We ran rev-vdW-DF2 on W substituted for a single top-layer N atom at the (100) face of TiN (W moves off-site on relaxation) and found that its height of W above the clean surface's top atoms is 1.12 Å, its displacement of W from the lattice site is 1.12 Å, its distance from W to the nearest Ti is 2.50 Å, its Bader charge of W is -0.99 e and its largest displacement of a host atom is 0.08 Å.